{"compound": "(111)-oriented silicon in which every top surface atom carries one H atom", "system": "etch step (*Si)GeH2F + HCl(g) → *SiH + GeH2ClF(g) (HCl breaking the last Ge-Si back bond), A_cell = 1.15 nm²", "method": "HSE06-D3(BJ)//r2SCAN+rVV10 with a ωB97M-V cluster correction", "remark": "not checked against measurements", "adsorption energy E_ads before reaction (negative = exothermic) [eV]": -0.31, "energy of reaction for infinitely separated reactants and products [eV]": -0.23, "energy change on forming the adsorbed products from the separated reactants [eV]": -0.45, "desorption energy E_des of the volatile product [eV]": 0.22}
{"compound": "InGaZnO₄ (amorphous, low density, 4.75 g/cm³)", "system": "Ga atom (bonded to 4 O; 3.33 Å from the defect) at an O vacancy holding two H (charge +2; as one H on metal and a hydroxyl; the missing O was bonded to 1 In, 1 Ga and 1 Zn; nearest metals Ga at 1.8 Å, In at 2.1 Å, Zn at 2.6 Å, Ga at 3.1 Å and Zn at 3.8 Å)", "method": "HSE06 on r2SCAN geometries", "remark": "such values missed their lab check; a learned potential made the glass", "⁷¹Ga quadrupole coupling constant (C_Q) [MHz]": -10.5}
{"compound": "gaseous Mo(CO)2(CNMe)", "system": "name: dicarbonyl(methyl isocyanide)molybdenum", "method": "r2SCAN-D4//ωB97X-D3(BJ)", "remark": "not checked against measurements", "vertical EA [eV]": 0.83, "adiabatic electron affinity (EA_a) [eV]": 1.09, "vertical photodetachment energy of the anion [eV]": 1.17}
{"compound": "amorphous SiO2 with 1.4 free OH per nm²", "system": "etch step (*O)3Si(OH) + HF(g) → (*O)2SiF(OH) + *OH (HF breaking the Si-O back bond), at the Si that starts bonded to O at 1.62, O at 1.64, O at 1.64 and O at 1.66 Å, whose 1.64 Å bond breaks, 1.45 nm² cell", "method": "transition-state theory on r2SCAN+rVV10", "remark": "this method missed its lab check on barriers; a lower adsorbed state, with the proton already passed, may exist; one patch of a glass that a learned potential made; one site of one small amorphous model; the surface is metastable, as it has a lower form", "log base 10 of the per-second reaction rate constant of the adsorbed species at 25 °C": -4.8, "log base 10 of the per-second reaction rate constant of the adsorbed species at 250 °C": 2.3, "log base 10 of the per-second reaction rate constant of the adsorbed species at 600 °C": 6.1}
{"compound": "gaseous Mo(O)HCl", "system": "name: chlorohydridooxomolybdenum", "method": "PBE0-D3(BJ)//ωB97X-D3(BJ)", "remark": "the singlet is spin-contaminated, so the true gap is probably about twice this", "E(singlet) − E(triplet) [eV]": 0.33}
{"compound": "the gas-phase dissociation GaMe3(PH3) → GaMe2(PH3) + CH3", "method": "ωB97M-V//ωB97X-D3(BJ)", "remark": "not checked against measurements", "bond strength (BDE, 0 K) [eV]": 3.27}
{"compound": "gas-phase ion-pair formation e⁻ + TaCl(OMe) → TaCl⁻ + OCH3⁺ (rearranged) + e⁻", "method": "ωB97M-V//ωB97X-D3(BJ)", "remark": "not checked against measurements; a ground state's spin is unsure; spin-contaminated", "thermodynamic energy threshold E_thr at 0 K [eV]": 11.41}
{"compound": "decomposition of surface-bound SiHBr to surface-bound SiBr and hydrogen adatom on W(110)", "method": "optB88-vdW//rev-vdW-DF2", "remark": "the same calculation in rev-vdW-DF2 missed its lab check", "Ea from the adsorbed reactant [eV]": 0.03}
{"compound": "amorphous HfO₂ with 6.7 OH/nm²", "system": "reaction O-H* + HfCpCl3 → O-HfCl3* + CpH (HfCpCl3 = trichloro(cyclopentadienyl)hafnium) at a full inhibitor layer of bis(dimethylamino)dimethylsilane (bound by SiMe2(NMe2)2 + H* → SiC4H12N* + C2H7N; 1.7 per nm²), in-plane cell area 1.19 nm²", "method": "r2SCAN+rVV10", "remark": "one patch of a glass that a learned potential made", "partial charge of the reacting O atom at the transition state from Bader analysis [e]": -1.26, "partial charge of the reacting H atom at the transition state from Bader analysis [e]": 0.30, "partial charge of the reacting Hf atom at the transition state from Bader analysis [e]": 2.47, "partial charge of the reacting C atom at the transition state from Bader analysis [e]": -0.26}
{"compound": "the gas-phase dissociation SnEt3Cl⁻ → SnEt2Cl⁻ + C2H5", "method": "ωB97M-V//ωB97X-D3(BJ)", "remark": "not checked against measurements", "fragmentation energy at 0 K [eV]": 0.63}
{"compound": "AlH(CH₃)Cl* → AlHCl* + CH₃* on Al/Sc-terminated Al₃Sc(111)", "method": "harmonic transition-state theory on r2SCAN+rVV10//rev-vdW-DF2", "remark": "the same calculation in rev-vdW-DF2 missed its lab check on barriers", "log₁₀ of the forward rate constant kf (s⁻¹) at 200 °C": 4.9, "log₁₀ of the forward rate constant kf (s⁻¹) at 300 °C": 6.2, "log₁₀ of the forward rate constant kf (s⁻¹) at 400 °C": 7.1, "log10 of the reverse rate constant in s⁻¹ at 300 °C, per site at unit coverages": 7.5, "log10 of the fraction of gas-phase collisions with the surface that lead to reaction at 300 °C": 0.0}
{"compound": "reaction RuCp2* → Ru(Cp)* + (Cp)* on Ru(0001)", "method": "r2SCAN+rVV10//rev-vdW-DF2", "remark": "the same calculation in rev-vdW-DF2 missed its lab check; the saddle is mainly another motion than the bond's breaking", "Ea from the adsorbed reactant [eV]": 1.26, "transition-state energy referenced to the vapour-phase reactant [eV]": -0.20}
{"compound": "a-Ga₂O₃", "system": "O atom (neighbours Ga at 1.85 Å (which has 4 O), Ga at 1.90 Å (5 O), Ga at 1.99 Å (4 O); H at 2.21 Å; 2.22 Å from the defect) at interstitial H (charge -1; as H on metal; nearest metals Ga at 1.6 Å, Ga at 1.7 Å, Ga at 2.5 Å, Ga at 2.6 Å and Ga at 3.2 Å)", "method": "HSE06 on r2SCAN geometries", "remark": "such values missed their lab check; a learned potential made the glass; usually not the lowest form at this charge", "oxygen-17 quadrupolar coupling C_Q [MHz]": 4.82, "electric field gradient asymmetry parameter": 0.49}
{"compound": "Hacac adsorbed on Al/Rh-terminated RhAl(110)", "system": "Hacac: acetylacetone (enol)", "method": "detailed balance with unit sticking on optB88-vdW//rev-vdW-DF2", "remark": "the same calculation in rev-vdW-DF2 missed its lab check on binding energies", "log10 of the thermal desorption rate constant k_des in s⁻¹ at 200 °C": 7.3, "log10 of the thermal desorption rate constant k_des in s⁻¹ at 300 °C": 9.5, "log10 of the thermal desorption rate constant k_des in s⁻¹ at 400 °C": 11.0}
{"compound": "gas-phase ion-pair formation e⁻ + ZnH(OMe) → ZnH⁻ + OCH3⁺ (rearranged) + e⁻", "method": "ωB97M-V//ωB97X-D3(BJ)", "remark": "not checked against measurements", "thermodynamic energy threshold E_thr at 0 K [eV]": 10.00}
{"compound": "a single Au adatom on Au(111) under 3% of biaxial compression", "method": "RPBE", "remark": "not checked against measurements", "hopping diffusion barrier E_hop along the lowest-barrier direction [eV]": 0.060}
{"compound": "P21/c ZrO₂ co-doped with 12.5% Gd on the cation sublattice and 6.25% F on the anion sublattice", "system": "fully relaxed, single Zr₂₈Gd₄O₆₀F₄ SQS", "method": "r2SCAN+rVV10", "CN_eff(Gd)": 6.8, "mean bond distance of Gd to its bonded neighbours [angstrom]": 2.285, "CN_eff(Zr)": 6.7, "mean bond distance of Zr to its bonded neighbours [angstrom]": 2.144, "CN_eff(O)": 3.4, "mean bond distance of O to its bonded neighbours [angstrom]": 2.154}
{"compound": "cubic BAs", "space_group": "F-43m", "system": "interstitial Ta, charge +1, no free-carrier scattering", "method": "HSE06 (partly with r2SCAN force constants) + T-matrix and Boltzmann transport", "remark": "the same calculation in r2SCAN missed its lab check on dopants that give free carriers; rough, as it's largely extrapolated to long waves; from a small supercell, whose images affect the defect strongly", "phononic thermal conductivity at 300 K with 1 × 10²¹ defects per cubic centimetre [W m-1 K-1]": 18.3}
{"compound": "ZnO", "system": "Mn-on-Zn substitution (Mn_Zn), charge +1, spin 2, about Cs symmetry, nucleus: Mn with 4 O at 1.88 to 1.94 Å, part of the defect and with the most spin", "method": "PBEsol on HSE06 geometries", "remark": "not checked against measurements", "CQ(⁵⁵Mn) [MHz]": -41.1}
{"compound": "ferroelectric LiTaO₃", "system": "P-on-O substitution (P_O), best-case growth conditions for incorporation, μ_P = -0.2 eV and μ_O = -3.63 eV with the elemental standard states as zero", "method": "r2SCAN with HSE06 band edges", "remark": "not checked against measurements", "E_form at the VBM (q = +5) [eV]": -13.75, "E_form at the VBM (q = +4) [eV]": -10.66, "E_form at the VBM (q = +3) [eV]": -7.59, "E_form at the VBM (q = +2) [eV]": -3.04, "E_form at the VBM (q = +1) [eV]": 0.39, "E_form at the VBM (q = 0) [eV]": 4.47}
{"compound": "gas-phase oxidative addition of SiH₄ to Rh(Me-amd)(CO)₂ to give RhH(Me-amd)(SiH₃)(CO)₂", "system": "Me-amd: N,N'-dimethylacetamidinate", "method": "ωB97X-D3(BJ)", "Hirshfeld charge on Rh in the product [e]": 0.27}
{"compound": "hydrolytic cleavage of the silicon–carbon bond in Si(OH)₂F-CH₂SiH₃ (a molecular model for SiC or SiCO) by H₃O⁺ in aqueous acid", "system": "3 additional explicit water molecules, 1 M etchant, direct pathway without adduct formation", "method": "r2SCAN-D4/SMD//B3LYP-D4", "remark": "this method missed its lab check; probably too high, as the hydronium must stay beside the bond", "Gibbs free energy barrier at 25 °C (largest rise from the reactants or any preceding minimum) [kJ mol⁻¹]": 160.5, "log10 of the pseudo-first-order Eyring rate constant per bond in s⁻¹ at 25 °C and 1 mol/L etchant": -15.3}
{"compound": "hydroxylated α-Al2O3(0001), with 15.3 bridging OH per nm²", "system": "band of the bend of OH bonded to Hf (mixed with the bend of OH bonded to two Al; one mode per cell) at the reacting site after the step O-HfCl3* + H2O → O-HfCl2(OH)* + HCl (earlier: HfCl4 binds at O-H and loses Cl as HCl), 1.4 nm² cell", "method": "r2SCAN+rVV10", "remark": "not checked against measurements; the product may have lower forms; less sure, as it couples to atoms that were held", "IIR per cell (E ⊥ surface) [km/mol]": 1.4}
{"compound": "Au(110) substrate with a pseudomorphic V coating", "method": "r2SCAN+rVV10", "remark": "this method missed its lab check on wetting", "energy per atom to add ML 1, referenced to strain-free bulk metal (negative if wetting) [eV]": 0.50, "film growth energy per atom for monolayer 2, referenced to the relaxed bulk metal [eV]": 0.70, "film growth energy per atom for monolayer 3, referenced to the relaxed bulk metal [eV]": -0.20, "difference in surface energy between the 1 ML-covered and clean substrate, film atoms referenced to the bulk metal [J m⁻²]": 0.67, "Eb per atom at 1 ML vs. free atoms (positive = bound) [eV]": 4.41, "burial energy per atom of the first monolayer, below the substrate's top layer [eV]": -0.43}
{"compound": "antipolar Pbca phase of Hf₀.₅Zr₀.₅O₂ with Dy substituted on 18.8% of the cation sites and 4.69% of the O sites vacant for charge compensation", "system": "fully relaxed, single Hf₁₃Zr₁₃Dy₆O₆₁ SQS", "method": "HSE06 on r2SCAN+rVV10 geometries", "remark": "not checked against measurements; the polar phase is strongly distorted; a more distorted form of the stress-free polar phase is lower; the antipolar phase is strongly distorted; a more distorted form of the stress-free antipolar phase is lower; 4f levels left out", "HOMO energy relative to the polar Pca2_1 phase, anion-aligned [eV]": 0.10, "CBO with respect to the polar Pca21 phase, aligned at the anions [eV]": 0.16}
{"compound": "the reaction CH3NCCH2* → CH3NCCH* + H* on Sc/Si-terminated ScSi(010) (axes c < a < b)", "method": "harmonic transition-state theory on r2SCAN+rVV10//rev-vdW-DF2", "remark": "the same calculation in rev-vdW-DF2 missed its lab check on barriers", "log₁₀ of the forward rate constant kf (s⁻¹) at 200 °C": 5.1, "log₁₀ of the forward rate constant kf (s⁻¹) at 300 °C": 6.6, "log₁₀ of the forward rate constant kf (s⁻¹) at 400 °C": 7.6, "log10 of the reverse rate constant in s⁻¹ at 300 °C, per site at unit coverages": 3.9, "log10 of the fraction of gas-phase collisions with the surface that lead to reaction at 300 °C": 0.0}
{"compound": "gas-phase reaction [InCl2I]2 → 2 InCl2I", "method": "ωB97M-V//PBE0-D3(BJ)", "enthalpy change of dissociation at 298 K [kJ mol⁻¹]": 123.0, "G(products) − G(reactants) at 298 K and 1 bar [kJ mol⁻¹]": 68, "G(products) − G(reactants) at 500 K and 1 bar [kJ mol⁻¹]": 28, "G(products) − G(reactants) at 700 K and 1 bar [kJ mol⁻¹]": -11}
{"compound": "amorphous HfO2 between W(110) electrodes", "system": "O atom (bonded to 2 Hf at 2.03 to 2.16 Å and 2 W at 2.17 Å; 1.6 Å into the amorphous HfO2 from the electrode's outer plane) in a stack", "method": "LAK ΔSCF on r2SCAN geometries", "remark": "atoms' shifts narrowly missed their lab check; one small model of the interface; the stack has a lower, rebuilt form; the shift's zero is unsure by a few tenths of an eV", "O 1s binding energy shift relative to the average in amorphous HfO₂ at 3 to 5.5 Å from the metal [eV]": 0.05}
{"compound": "a-InGaZnO (In:Ga:Zn = 1:1:2)", "system": "O atom (of a hydroxyl; neighbours Zn at 2.05 Å (which has 5 O), Zn at 2.06 Å (4 O), In at 2.37 Å (5 O); H at 0.966 Å; 0.97 Å from the defect) at interstitial H (charge +1; as a hydroxyl; nearest metals Zn at 2.5 Å, Zn at 2.6 Å, In at 2.8 Å, Zn at 2.8 Å and Zn at 2.9 Å)", "method": "r2SCAN ΔSCF", "remark": "a learned potential made the glass; without the cell's charged background, about 0.2 eV higher per unit of positive charge", "ΔBE(O 1s) relative to the O mean in the defect-free film [eV]": 1.76}
{"compound": "clean (111) surface of copper", "system": "C atom (in CH3; bonded to 3 H, and to 3 Cu of the surface) of the adsorbed product of the step SiMe3* → SiMe2* + Me* (earlier: SiMe3(NMe2) dissociates at its bond to NMe2), 1.14 nm⁻² coverage", "method": "r2SCAN+rVV10", "remark": "the product may have lower forms", "interatomic distance between bonded C and H atoms [angstrom]": 1.10, "min. C-Cu bond length (to surface) [angstrom]": 2.17, "distance from C to the farthest surface Cu atom bonded to it [angstrom]": 2.24, "vertical position with respect to the top non-H surface atom prior to adsorption [angstrom]": 1.7}
{"compound": "the fifth transition state in the aqueous cleavage of the Si-O bond of Si(OH)3-OAl(OH)2(H2O) (a cluster model of a silicate of Al) by HF", "system": "3 further explicit waters, etchant at 1 mol/L, associative path; at this point: Si-O breaks", "method": "B3LYP-D4/C-PCM", "distance between the central Si and the leaving O [angstrom]": 2.279, "magnitude of the imaginary frequency ν‡ [cm⁻¹]": 142}
{"compound": "amorphous In-Ga-Zn oxide (In:Ga:Zn = 3:1:1)", "system": "O atom (bonded to 3 In and 1 Ga; 2.72 Å from the defect) at interstitial H (charge -1; as a hydroxyl; nearest metals Zn at 2.3 Å, Zn at 2.4 Å, Ga at 2.5 Å, Ga at 2.6 Å and In at 2.6 Å)", "method": "r2SCAN meta-GGA", "remark": "such values missed their lab check; a learned potential made the glass; it may ionize in a larger cell; metals trap two of the electrons, and in HSE06 such forms are almost never as stable as charge +1; the sign means little, as η is near 1", "oxygen-17 quadrupolar coupling C_Q [MHz]": -2.34, "electric field gradient asymmetry parameter": 0.96}